DFT results

r2SCAN+rVV10//rev-vdW-DF2 predicts that CCC(C)CCHCO adsorbed on Ru(10-11) (remark: the same calculation in rev-vdW-DF2 missed its lab check) has a formation energy (against CH4(g), H2O(g) and H2(g)) of 9.31 eV.

HSE06-D3(BJ)//r2SCAN+rVV10 gives the reaction O-H* + SiMe2Cl2 → O-SiMe2Cl* + HCl (SiMe2Cl2 = dichlorodimethylsilane) on amorphous Al$_2$O$_3$ with 7.2 OH/nm² (1.11 nm² cell) (remark: r2SCAN+rVV10 missed its lab check on barriers; one patch of a glass that a learned potential made; the slab has a lower form) an activation barrier (from the adsorbed state) of 0.04 eV and a transition-state energy (relative to the separated reactants) of -0.95 eV.

PBEsol ΔSCF on r2SCAN geometries predicts that a pair made of substitutional arsenic and substitutional antimony (AsSi–SbSi) in diamond cubic elemental silicon in Fd$\bar{3}$m, No. 227 (charge 0, atom: Si with 3 Si at 2.35 Å and 1 As at 2.36 Å, 2.4 Å from the defect) (remark: such values missed their lab check; one k-point can split like atoms by about 0.3 eV; the frozen core may make Si's shifts 10 to 20% too large) has a core-level Si 2p binding-energy shift (relative to the perfect crystal) of 0.21 eV.

r2SCAN on r2SCAN+rVV10 geometries predicts that the reaction Ge-S + HF → Ge-F + H-S of one molecule with one Ge-S bond in a-GeS$_2$ (at one 2.25 Å bond picked for a low transition state, with the attacked Ge bonded to 4 S, and the leaving S to 2 Ge at an angle of 104° to the bond) (remark: barely checked against measurements; a learned potential made the glass; other bonds change too; probably about 0.2 eV too low, to judge by coupled cluster on molecules; the highest of 2 saddles; a higher saddle may lie on the way) has an activation barrier (from the molecule's lowest state beside the bond) of 0.18 eV.

HSE06 ΔSCF on r2SCAN geometries gives an O atom (neighbours Ga at 1.84 Å (which has 4 O), In at 2.10 Å (6 O), In at 2.17 Å (6 O); 2.51 Å from the defect) at an O vacancy (charge 0; the missing O was bonded to 1 In and 2 Ga; nearest metals Ga at 1.5 Å, In at 1.9 Å, Ga at 2.4 Å, Ga at 2.7 Å and Ga at 3.5 Å) in amorphous In-Ga-O with In:Ga = 3:1 (remark: not checked against measurements; a learned potential made the glass) a core-level O 1s binding-energy shift (relative to its element's mean in the defect-free film) of -0.57 eV.

LAK ΔSCF on r2SCAN geometries predicts that an added O atom (bonded to 1 Ti at 1.89 Å and 2 Hf at 2.00 to 2.05 Å; 1.7 Å into the amorphous HfO2 from the electrode's outer plane) at interstitial O (1.7 Å into the amorphous HfO2 from the electrode's outer plane) in a stack of amorphous HfO2 between TiN(001) electrodes (remark: atoms' shifts narrowly missed their lab check; one small model of the interface; the stack has a lower, rebuilt form; includes a wider rearrangement of the stack; atoms move off their sites; the shift's zero is unsure by a few tenths of an eV) has a core-level O 1s binding-energy shift (relative to the mean line 3 to 5.5 Å from the metal in the amorphous HfO2 without the defect) of -0.96 eV.

HSE06 gives Mn on Hf's site in monoclinic HfO2 in P21/c (net spin 4 μB at charge +1 and 3 μB at charge 0) (remark: the spin is unsure; such values missed their lab check) an effective phonon energy (charge +1, along the +1/0 configuration coordinate) of 28 meV, a relaxation energy (charge 0, from the geometry of charge +1) of 1.19 eV, a Huang Rhys factor (charge 0, from the geometry of charge +1) of 32, an effective phonon energy (charge 0, along the +1/0 configuration coordinate) of 31 meV and an emission width at 0 K (electron capture at charge +1) of 0.54 eV.

r2SCAN gives an O atom (bonded to 1 In and 2 Ga; 3.42 Å from the defect) at an O vacancy (charge +2; the missing O was bonded to 3 In and 1 Ga; nearest metals Ga at 2.0 Å, In at 2.3 Å, In at 2.5 Å, In at 2.7 Å and In at 3.3 Å) in amorphous In-Ga-O with In:Ga = 1:1 (remark: such values missed their lab check; a learned potential made the glass) a quadrupole coupling C_Q of ¹⁷O of 5.35 MHz and a field-gradient asymmetry η of 0.77.

B3LYP-D4/C-PCM gives the aqueous cleavage of the Ge-Ge bond of Ge(GeH3)(OH)2-GeH3 (a cluster model of germanium) by HF with H3O⁺ (3 further explicit waters, etchant at 1 mol/L, its parts already together, associative path) (remark: this method missed its lab check; ωB97M-V's barriers for Ge and SiGe are far above those from measured etch rates) a Gibbs energy rise at 25 °C (between the two points that set ωB97M-V's barrier) of 152.2 kJ/mol.

HSE06-D3(BJ)//r2SCAN+rVV10 predicts that the reaction [C2H3O2]* + TiCl4 → Cl* + [C2H3O2]TiCl3 at a full inhibitor layer of acetic acid (bound by AcOH + OH* → C2H3O2* + H2O; 3.4 per nm²), less one molecule per cell, on amorphous SiO$_2$ with 4.1 OH/nm² (1.45 nm² cell) (remark: not checked against measurements; one patch of a glass that a learned potential made; the slab has a lower form) has a reaction energy (from the separated reactants to the adsorbed products) of -0.66 eV and a reaction energy (from the separated reactants to the separated products) of 0.31 eV.

rev-vdW-DF2 predicts that the reaction Cu(hfac)2(g) + 2 [AlI3]2(g) + 4 H2(g) → CuAl2(s) + 2 Al(hfac)I2(g) + 8 HI(g) (hfac: hexafluoroacetylacetonate) (remark: this method missed its lab check, putting depositions too far uphill) has an electronic reaction energy of 4.04 eV, a reaction free energy with each gas at 1 bar (200 °C) of 1.62 eV, a reaction free energy with each gas at 1 bar (300 °C) of 1.18 eV and a reaction free energy with each gas at 1 bar (400 °C) of 0.74 eV.

PBEsol gives polar orthorhombic Hf$_{0.5}$Zr$_{0.5}$O$_2$ with Ce substituting for 6.25% of the cations ((111) film at 0% biaxial strain, one quasi-random Hf15Zr15Ce2O64 cell, lowest unconstrained path found for polarization reversal in 32 formula units) (remark: not checked against measurements) a switching barrier of 44.3 meV per formula unit.

optB88-vdW//rev-vdW-DF2 gives atomic nitrogen adsorbed as a layer on Co/Si-terminated CoSi$_2$(110) (1.21 nm² cell) (remark: not checked against measurements; lies above a mixture of thinner and denser layers in rev-vdW-DF2) a mean formation energy per adsorbate (2.5 per nm², against N2(g)) of -0.47 eV.

r2SCAN+rVV10 predicts that monoclinic (P21/c) HfO2 with Sr on 6.25% of the cation sites and compensating vacancies on 3.12% of the O sites (clamped to the polar phase's (001) plane at 0% biaxial strain, in its own lowest orientation, one quasi-random Hf30Sr2O62 cell) has a monoclinic angle of 97.7 degrees, a volume per cation site of 34.61 Å³ and a mean in-plane stress (positive if tensile) of -0.9 GPa.

r2SCAN+rVV10 gives the etch step *SnF + *O + HF(g) + H2O(g) → *SnF-F + *O-H + H2O(g) (HF splitting its H-F bond over SnF and O, with H2O as the proton's relay) on rutile-type SnO$_2$(110) fluorinated to 4.7 terminal F and 4.7 bridging F per square nanometer (1.29 nm² cell) (remark: sensitive to the slab's thickness; the saddle covers only a later part of the step) a Bader charge of the reacting Sn atom at the transition state of 2.66 e and a Bader charge of the reacting F atom at the transition state of -0.71 e.

LAK on r2SCAN geometries gives an O atom (bonded to 2 In and 2 Zn; 3.07 Å from the defect) at an O vacancy (charge 0; the missing O was bonded to 2 In, 1 Ga and 1 Zn; nearest metals Ga at 1.5 Å, In at 1.9 Å, Zn at 2.0 Å, In at 2.6 Å and Ga at 3.0 Å) in amorphous In-Ga-Zn-O (In:Ga:Zn = 3:1:2) (remark: such values missed their lab check; a learned potential made the glass) a quadrupole coupling C_Q of ¹⁷O of 1.85 MHz.

rev-vdW-DF2 gives the Al(C$_2$H$_5$)$_3$* fragmentation step giving Al(C$_2$H$_5$)$_2$* + C$_2$H$_5$* on an IrAl(110) slab with an Al/Ir mixed termination (remark: this method missed its lab check; a bond is so stretched that an adsorbate may be little more than its pieces; it probably has a faster way to split; no saddle, as the path falls straight to the products; the top lies below the separated reactants or products) an energy of the proposed path's top above the adsorbed reactant of -0.02 eV.

r2SCAN-D4//ωB97X-D3(BJ) gives the gas-phase dissociation InHMeCl → InHCl + CH3 (remark: not checked against measurements) a bond dissociation energy at 0 K of 2.41 eV.

DD-PBE0 gives oxygen interstitial defect in amorphous In-Ga-Zn oxide of metal composition In:Ga:Zn = 5:1:3 (at a site where it rests at charge 0 as a peroxide ion, with O bonded to Ga at 1.87 Å, In at 2.20 Å, and O bonded to Zn at 1.98 Å, Zn at 2.07 Å) (remark: a learned potential made the glass; not checked against measurements, and a related check on crystals missed; a single hole may be bound too weakly; one site in one model) an effective correlation energy U of -0.57 eV.

LAK on r2SCAN geometries gives an O atom (bonded to 1 Ga and 3 Zn at 1.93 to 2.03 Å) in amorphous In-Ga-Zn-O (In:Ga:Zn = 1:1:2) (defect-free, quenched sample 3) (remark: such values missed their lab check; a learned potential made the glass; the sign means little, as η is near 1) a quadrupole coupling C_Q of ¹⁷O of 0.96 MHz.

r2SCAN predicts that Th-doped Ir Σ5 (310)[001] symmetric tilt grain boundary (fcc) (substituting on the most compressed Ir site, one solute atom per 0.94 nm²) (remark: this method missed its lab check) has a segregation energy from a substitutional site in bulk Ir (negative if bound) of -0.84 eV.

rev-vdW-DF2 predicts that AlH2(iPr-amd) adsorbed on Al/Ni-terminated NiAl(110) (iPr-amd: N,N'-diisopropylacetamidinate) has a shortest bond from adsorbate Al to surface Ni of 2.40 Å, a shortest bond from adsorbate Al to surface Al of 2.90 Å, a shortest bond from adsorbate H to surface Ni of 1.54 Å, a Al-C bond length within the adsorbate of 2.35 Å, a longest C-C bond length within the adsorbate of 1.53 Å and a Al-N bond length within the adsorbate of 1.92 Å.

LAK gives nickeline (NiAs) in P63/mmc (r2SCAN structure) (remark: the lattice has imaginary phonons at 295 K in one or more functionals) a mean Fermi velocity of 7.92 ×10⁵ m/s.

r2SCAN predicts that P substituting for Se at the (111) coherent twin boundary in zinc monoselenide in F$\bar{4}$3m, No. 216 (a rotation twin, charge -1) (remark: not checked against measurements) has a segregation energy (on the site nearest the fault plane, negative if bound, from the side of the polar fault on which the guest's energy is lower) of 0.024 eV and a segregation energy (on the lowest site near the fault, negative if bound, from the side of the polar fault on which the guest's energy is lower) of 0.006 eV.